{"formula": "Pt3Sn4", "sg": "R-3m", "xc": "r2SCAN", "shear modulus G [GPa]": 39.2, "elastic modulus [GPa]": 106, "transverse contraction ratio": 0.36, "mass density [g/cm³]": 11.8, "bulk modulus B [GPa]": 125, "universal anisotropy index A^U": 0.53}
{"formula": "Ca2CuIrN2", "sg": "Pmmm", "xc": "r2SCAN", "shear modulus G [GPa]": 56.1, "elastic modulus [GPa]": 145, "transverse contraction ratio": 0.29, "mass density [g/cm³]": 6.32, "bulk modulus B [GPa]": 99.6, "universal anisotropy index A^U": 3.1}